Calculated properties

Crystal & System & Theory & Remark & ²⁷Al isotropic hyperfine coupling constant [MHz] & ²⁷Al anisotropic hyperfine constant b (A∥ = a + 2b) [MHz] \\
\hline
α-Al$_{2}$O$_{3}$ & N$_\text{i}$ defect, charge +2, spin 1/2, about C1 symmetry, nucleus: Al with 6 O at 1.81 to 2.03 Å, 2.55 Å from the atom with the most spin & r2SCAN on HSE06 geometries & a lower, rearranged state exists; the isotropic part lacks core polarization & 29.5 & 2.68 \\